According to HSE06+D3(BJ), WSnS4 (#164) has a calculated largest energy gap near the Fermi level of 0.243 eV and a calculated energy gap between occupied and unoccupied states of 0.243 eV.

According to SevenNet-l3i5 (machine-learned potential), the Zr2RhNi6 (001) surface (#12) (thickness t = 6.0 Å) has a surface energy σ of 1.61 J/m^2.

At the HSEsol level, the ZnMoN2 (11-20) surface (#186) (thickness t = 5.8 Å) shows a calculated min. direct gap of 0.496 eV.

At the vdW-DF-cx level, the Ba2PN3 (110) surface (#63) (thickness t = 5.5 Å) shows an EA of 2.17 eV.

At the HSE06 level, PbSn2ZnSe3S (#1) (remark: doubtful: it includes the strain energy of another functional's geometry) shows a mixing energy relative to PbSn2ZnS4 and PbSn2ZnSe4 in the Cm structure of 5.014 meV atom⁻¹.

At the r2SCAN+rVV10 level, Y6In3O2 (#139) shows a calculated E_gap of 0.00 eV.

At the r2SCAN level, Ga4Al2PSb5 (R3) shows a mean atomic volume of 27.5 Å^3/atom.

At the HSEsol level, a neutral missing Ge atom (site 2 of 5) in Sn6Ge5Si (#156) (36-atom host supercell) shows a density of electronic states g(E) within roughly 0.4 eV on either side of the Fermi level of 0.173 states/eV per atom.